Simulation summary

crystal	system	theory	remark	⁷¹Ga quadrupolar coupling constant C_Q [MHz]
a-InGaZnO (In:Ga:Zn = 1:2:1)	Ga atom (bonded to 4 O; 2.89 Å from the defect) at an O vacancy holding one H (charge -1; as H on metal; the missing O was bonded to 3 In and 1 Ga; nearest metals Ga at 2.3 Å, In at 2.3 Å, In at 2.4 Å, In at 2.5 Å and Zn at 3.1 Å)	LAK on r2SCAN geometries	such values missed their lab check; a learned potential made the glass; it may ionize in a larger cell; metals trap two of the electrons, and in HSE06 such forms are almost never as stable as charge +1; includes a lasting rearrangement of the glass	-15.9